formula  space group  system  theory  remark  result
rutile TiO2  P42/mnm  interstitial Ag  HSE06  a lower state may be missing; a charge may not be stable; the guest may have taken a host atom's site; this method missed its lab check on levels  emission width at 300 K (electron capture at charge +2) 0.63 eV
monoclinic zirconia  -  nitrogen substitutional on oxygen (N<sub>O</sub>), on the 4e site with 3 Zr + 1 O neighbours at a mean 2.21 Å  HSE06  a charge may not be stable; not checked against measurements  emission width at 300 K (electron capture at charge 0) 0.70 eV